gas-phase reaction between Sn(CH3)4 and SiHCl yielding the insertion product Sn(SiHClCH3)(CH3)3 | PW6B95-D3(BJ)//ωB97X-D3(BJ) | heat of reaction ΔH at 298 K: -232.8 kJ mol⁻¹
Hf on Si's site near the interface of pseudomorphic Si0.75Ge0.25 on Si(001), 2.0 Å into the Si from interface 1, at a site bonded to 4 Si, Fermi level at the VBM of Si0.75Ge0.25, against hcp Hf and Si | r2SCAN (remark: one site in one model; not checked against measurements) | ΔHf (q = 0): 2.39 eV
HfZrO4 (space group Pc), Cr incorporated on the Hf sublattice, polar orthorhombic phase, Hf and Zr in alternate (001) planes, charge -1, spin 3/2, about C1 symmetry, nucleus: O with 1 Cr at 2.10 Å, 2 Zr at 2.13 to 2.30 Å and 1 Hf at 2.24 Å, 2.1 Å from the atom with the most spin | HSE06 (remark: the sign means little, as η is near 1) | ¹⁷O NQCC: 1.18 MHz | EFG asymmetry parameter η: 0.98
sapphire (Al2O3), Re incorporated on the Al sublattice, net spin 2 μB at charge +2 and 3 μB at charge +1 | HSE06 (remark: such barriers missed their lab check, and real ones can be far lower) | classical barrier for hole capture at charge state +1 (configuration-coordinate diagram): 0.21 eV | non-radiative hole-capture barrier by Marcus theory, starting from charge state +1: 0.15 eV
the aqueous cleavage of the Ge-O bond of Ge(OH)-OGeOH (a cluster model of GeO) by acid hydrolysis with H3O⁺, 3 further explicit waters, etchant at 1 mol/L, an alternative to the lowest path found, associative path | ωB97M-V/SMD//B3LYP-D4 (remark: this method missed its lab check) | ΔG‡(25 °C, largest rise from reactants or any earlier minimum): 29.4 kJ mol⁻¹
bare m-HfO2(001) surface, C atom (bonded to H, 2 C and Ru, and to Hf of the surface; one of 2 alike) of intact adsorbed Ru(EtCp)2, coverage 0.95 per nm² | r2SCAN+rVV10 (remark: the surface is metastable, as it has a lower form; partly dissociated, with a bond stretched by over 18%; a bond of the surface opens) | d(C–H): 1.09 angstrom | minimum C–C bond length: 1.42 angstrom | length of the longest carbon–carbon bond: 1.45 angstrom | d(C–Ru): 2.31 angstrom | d(C–Hf_surf): 2.51 angstrom | z coordinate relative to the highest non-hydrogen atom of the slab without adsorbate: 1.1 angstrom
Nb adatom on Re(0001) | PBEsol (remark: the same calculation in r2SCAN+rVV10 missed its lab check on barriers) | adatom migration barrier for hopping in the most favourable direction: 0.217 eV
Ni3Si (space group Pm-3m), Sn incorporated on the Ni sublattice | RPBE on r2SCAN geometries (remark: not checked against measurements) | Sn impurity formation energy, referenced to bulk Sn and bulk Ni: 1.81 eV
wurtzite AlN, Co incorporated on the Al sublattice, net spin 4 μB at charge 0 and 3 μB at charge -1 | HISS (remark: this method missed its lab check) | (0/−) acceptor level above the valence band: 2.25 eV | (0/−) acceptor level below the conduction band: 4.37 eV
Mg at the Σ13 (510)[001] symmetric tilt grain boundary in fcc Al, one solute atom per 1.22 nm² | RPBE (remark: the same calculation in r2SCAN missed its lab check) | E_seg at the most favorable segregation site, relative to a substitutional site in bulk Al (negative if bound): -0.53 eV
reaction RhCp(CO)2* + O* → RhCp(CO)* + CO2* on Rh(211) precovered with 7.9 O per nm², 1.78 nm² cell | rev-vdW-DF2 (remark: this method missed its lab check on clean surfaces' barriers; the layer rearranges into a higher form than its reference, and a lower one may exist; the clean surface's value is doubtful; the barrier may be too low, as DFT didn't follow the whole path; the clean surface was searched harder than the layer; the clean surface's cell may differ in width) | transition-state energy relative to that on the clean surface, both referenced to the gas phase: 3.40 eV
zinc-blende BP (space group F-43m), W incorporated on the B sublattice, charge +1, 2 unpaired electrons | HSE06 (partly with r2SCAN force constants) + T-matrix (remark: not checked against measurements; leaves out scattering by the defect's spin or reorientation; from a small supercell, whose images affect the defect strongly) | lowest resonance frequency of phonon scattering from scattering phase shifts, sharp and broad resonances alike: 2.6 THz
protolytic elimination of HCl from W(OH)3Cl3 + H2O to form W(OH)4Cl2 in the gas phase | transition-state theory with Eckart tunneling on ωB97M-V//ωB97X-D3(BJ) (remark: this method missed its lab check on rates; a lower saddle may exist) | common logarithm of the high-pressure limiting rate coefficient in cm³ molecule⁻¹ s⁻¹ at 100 °C: -21.8 | common logarithm of the high-pressure limiting rate coefficient in cm³ molecule⁻¹ s⁻¹ at 200 °C: -20.2 | common logarithm of the high-pressure limiting rate coefficient in cm³ molecule⁻¹ s⁻¹ at 300 °C: -19.2 | common logarithm of the high-pressure limiting rate coefficient in cm³ molecule⁻¹ s⁻¹ at 400 °C: -18.4
GaN:Mg,Hf (8.33 and 8.33 cat%, respectively), layered hexagonal structure with the layers fixed flat, clamped to the wurtzite phase's (0001) plane at 0% biaxial strain, one quasi-random Ga40Mg4Hf4N48 cell | HSE06 on r2SCAN+rVV10 geometries (remark: this method missed its lab check) | calculated energy band gap (counting any defect levels): 2.9 eV
Ga3AlP4 (space group P-43m), Nb on Ga's site, an ordered alloy | HSE06 | shortest Nb–P bond length, q = -1: 2.44 angstrom | off-centre displacement of the Nb atom at charge -1: 0.15 angstrom
a-InGaO (In:Ga = 1:2), O atom (bonded to 3 Ga; 2.18 Å from the defect) at an O vacancy holding two H (charge +2; as one H on metal and a hydroxyl; the missing O was bonded to 3 Ga; nearest metals Ga at 1.8 Å, Ga at 2.3 Å, Ga at 2.7 Å, Ga at 3.0 Å and Ga at 3.0 Å) | LAK on r2SCAN geometries (remark: such values missed their lab check; a learned potential made the glass) | ¹⁷O quadrupolar coupling constant C_Q: 3.94 MHz
ZB InP, Ga(i) diffusion, path: the lowest for long-range travel, charge +1 | PBEsol | E_mig: 1.11 eV
m-ZrO2, Zn incorporated on the Zr sublattice, charge -1, spin 1/2, about C1 symmetry, nucleus: Zr with 7 O at 2.08 to 2.20 Å, 2.08 Å from the atom with the most spin | DD-PBE0 on HSE06 geometries (remark: this charge is never the stable one; the isotropic part lacks core polarization) | ⁹¹Zr anisotropic hyperfine coupling constant b (A∥ = a + 2b): -0.42 MHz
solid CrF3 (space group R-3c), etch reaction CrF3(s) + HCl(g) → CrF2Cl(g) + HF(g) | RPBE//r2SCAN+rVV10 (remark: only r2SCAN+rVV10 has a lab check's verdict) | overall reaction energy per atom removed: 1.45 eV
V_O + H + F complex near the a-SiO2/a-InGaZnO4 interface, 1.2 Å into the amorphous InGaZnO4 from interface 2 | TASK (remark: one site in one model; one charge is only metastable; the glass itself may hold the carrier; the same calculation in HSE06 missed its lab check) | ε(+2/+1) − E_VBM, a-InGaZnO4: 3.12 eV
TaAl3 (space group I4/mmm), D022 structure, under a constant hydrostatic pressure of 8 GPa, in tension along [001], other stresses relaxed, stress and strain counted from the hydrostatic state | RPBE (remark: past the first instability in r2SCAN) | true stress σ at a tensile strain of 17.5%: 33.3 GPa | true stress σ at a tensile strain of 20%: 35.0 GPa | true stress σ at a tensile strain of 22.5%: 36.1 GPa | true stress σ at a tensile strain of 25%: 36.7 GPa | true stress σ at a tensile strain of 27.5%: 36.8 GPa | true stress σ at a tensile strain of 30%: 36.6 GPa
4H-SiC, vanadium incorporated on the Si sublattice next to a C vacancy, on the hexagonal site of C and the hexagonal site of Si, net spin 2 μB at charge +1 and 1 μB at charge 0 | r2SCAN (remark: the spin is unsure; from an extrapolated curve; such barriers missed their lab check, and real ones can be far lower) | classical e⁻ capture barrier (CCD curve crossing, q_initial = +1): 0.66 eV
a-InZnO (In:Zn = 1:5), O atom (neighbours Zn at 1.99 Å (which has 4 O), Zn at 2.02 Å (4 O), Zn at 2.05 Å (4 O), Zn at 2.20 Å (4 O)), defect-free, quenched sample 5 | r2SCAN ΔSCF (remark: not checked against measurements; a learned potential made the glass) | core-electron binding energy shift ΔCEBE of O 1s from the O mean in the defect-free film: -0.15 eV
Ga2O3 in the amorphous phase, O atom (of a hydroxyl; neighbours Ga at 1.83 Å (which has 4 O), Ga at 1.94 Å (4 O); H at 1.006 Å; 1.01 Å from the defect) at interstitial H (charge +1; as a hydroxyl; nearest metals Ga at 2.3 Å, Ga at 2.4 Å, Ga at 2.4 Å, Ga at 2.5 Å and Ga at 2.9 Å), 1 eV broadening, energy scale calibrated to ZnO's measured peak | r2SCAN with a full core hole (remark: not checked against measurements; a learned potential made the glass) | O K-edge XAS cross section at the maximum of the sole peak: 1.81 Mb
amorphous multicomponent oxide with In, Ga and Zn cations in a mole ratio of 1:1:4, 13 non-hydroxyl O atoms (those within 4 Å of the defect) at interstitial H (charge -1; as a hydroxyl; nearest metals Zn at 2.4 Å, Ga at 2.6 Å, Zn at 2.6 Å, Ga at 2.7 Å and Zn at 2.8 Å) | r2SCAN (remark: not checked against measurements; a learned potential made the glass; the structure isn't a minimum in HSE06; it may ionize in a larger cell; metals trap two of the electrons, and in HSE06 such forms are almost never as stable as charge +1; includes a lasting rearrangement of the glass; without the cell's charged background, about 0.2 eV higher per unit of positive charge) | mean O 1s ΔBE (initial state, same atoms, defective minus defect-free): -0.07 eV
rhombohedral BaTiO3, Fe incorporated on the Ti sublattice | r2SCAN with HSE06 band edges (remark: this method missed its lab check on levels) | ZPL (e⁻ capture at q = +1): 2.57 eV | reorganization energy for electron capture by the q = +1 defect: 1.10 eV | average phonon energy for electron capture in charge state +1: 67 meV | lower-bound estimate of the Huang–Rhys parameter S for electron trapping in charge state +1: 16.6 | classical activation energy for non-radiative electron capture by a centre of charge +1: 0.49 eV | full width at half maximum of the emission band at 300 K for electron capture at charge +1: 0.69 eV
amorphous Si28B24N54C8H10 cell representing SiBCN with 8 at.% H, one NO molecule, at one cell's bottleneck, in a ring of 5 Si, 2 B and 7 N atoms, centred 1.27 Å from the nearest atom of the undisturbed glass, closest contact N to H 2.08 Å | r2SCAN+rVV10 (remark: not checked against measurements; the glass is a bond-switching model; the search can miss sites where the gas takes an electron or reacts; for the intact gas, which may also react with the glass; a structure isn't fully relaxed; another electronic state may be lower) | diffusion activation energy ED (maximum along the most favourable pathway through the glass, measured from the most stable site): 1.16 eV
solid Ti(C9H19O4Si2)2(OSiMe3)2 (C9H19O4Si2 has SMILES C[Si](C)(C)OC(=O)C=C([O-])O[Si](C)(C)C), molecular crystal, space group C2/c, 2 formula units per primitive cell, hypothetical packing copied from the Zr analogue | r2SCAN-D4//rev-vdW-DF2 (remark: the same calculation in rev-vdW-DF2 missed its lab check on differences between like compounds; melting and decomposition are ignored; this method overstates metal-organics' vapor pressures, on average over tenfold) | log₁₀(P_sat/Pa) at 25 °C: -0.6 | log₁₀(P_sat/Pa) at 75 °C: 2.3 | log₁₀(P_sat/Pa) at 125 °C: 4.5 | log₁₀(P_sat/Pa) at 175 °C: 6.2 | T_sub at a vapor pressure of 1 Torr: 344 K
MoN (space group Pnma), In incorporated on the Mo sublattice | r2SCAN | partial charge on indium from Bader analysis: 1.61 e | magnetic moment on the In atom: 0 μ_B | defect relaxation volume: 5.0 Å³ | shortest In-N interatomic distance: 2.21 angstrom | shortest In-Mo interatomic distance: 2.82 angstrom
Si/Ti-terminated (131) surface of C54-type TiSi2 containing one Mo-on-Ti point defect 2.8 Å deep, axes a < b < c | BEEF-vdW on rescaled rev-vdW-DF2 geometries (remark: the same calculation in rev-vdW-DF2 missed its lab check on pure metals) | energy to replace one titanium atom with molybdenum using the elemental solids as reservoirs: 0.18 eV | segregation energy relative to the equivalent site 4.6 Å below the surface (negative if this site is favored): 0.05 eV
β-Si3N4(10-10) with NH2 and NH coverages of 4.5 and 4.5 nm⁻², band of the rock of NH2 bonded to Si (2 modes per cell) at the reacting site before the step N-H* + SiMe3(NMe2) → N-SiMe3* + HNMe2, 1.3 nm² cell | HSE06-D3(BJ) (remark: such values missed their lab check in r2SCAN+rVV10) | intensity-weighted centroid of the harmonic frequencies: 942 cm^-1
neutral hydrolysis in water of the Hf–O bond in the Hf silicate cluster model HfF3–OSi(OH)3, 3 further explicit waters, in pure water, hydrolysis | ωB97M-V/C-PCM//B3LYP-D4 (remark: this method missed its lab check; the change with temperature is unreliable; the metal has fewer neighbors than in many solids, so may react far more easily than its film; the metal may hold too few waters; ωB97M-V's barriers on metals are below measured ones; forms with a further bridge, which can be much lower, were left out) | common logarithm of the transition-state theory (TST) rate per bond per second in pure water at 80 °C: 4.0 | common logarithm of the transition-state theory (TST) rate per bond per second in pure water at 160 °C: 5.5